Formula; Symmetry; Theory; Volume [Å³/atom]
Ca2Zr2O5Cl2; I4/mmm; r²SCAN+rVV10; 17.0
Ca3In2Br8; R-3m; r²SCAN+rVV10; 36.0